Computed values

crystal; symmetry; theory; remark; hole mass (harmonic mean over directions) [m_e]
Al3GaZn2O8; No. 166; PBEsol; doubtful; 0.818